Formula & Space group & System & Method & Result \\
\hline
Cs2GeI4 & I4/mmm & (100) surface, 11.6 Å film & PET-OMat-S+D3(BJ) (machine-learned potential) & specific surface energy 0.17 J m⁻² \\
Mg3BN3 (magnesium boron nitride) & P4/mmm & (110) surface, 8.7 Å film & HSE12s & calculated band gap 1.61 eV \\
YCo2SiP & I4mm & Fe substituting for Co (Fe(Co)), 1 in 10 & DFT (PBEsol) & mean density of states in a window of roughly ±0.4 eV centred on EF 0.666 states/eV per atom; spin polarization near the Fermi level 5.27 %; M_tot per cell 1.179 Bohr magnetons; maximum site-projected spin moment 0.202 Bohr magnetons \\
YTlSSe & P63mc & (11-20) surface, 8.0 Å film & HSE06 hybrid DFT & average nearest-neighbor distance ⟨dNN⟩ 2.760 Å; separation of the film's two opposite outermost atomic planes 7.107 Å; closest atom–atom distance 2.563 Å \\
Pt5Zn3 & Cmmm & - & HSE06 hybrid DFT & mean density of states in a window of roughly ±0.4 eV centred on EF 0.385 states/eV per atom \\
MgPd5Zn2 & I4/mmm & (100) surface, 8.2 Å film & HSE06 hybrid DFT & workfunction 4.35 eV \\
ScCoSn4 & Fmmm & neutral Sc-on-Sn antisite (site 2 of 2), 24-atom cell, from the pure elements & r2SCAN meta-GGA & formation energy -0.96 eV \\
Ti3SiO8 & P3m1 & - & BEEF-vdW & calculated band gap 3.42 eV \\